hexagonal NbSi2 in P6222, O at a vacancy trap on the Nb sublattice, nearest neighbors of O: 3 Si / r²SCAN / shortest O-Si distance: 1.76 Å / distance of O from the nearest ideal Nb site (a vacated one): 1.37 Å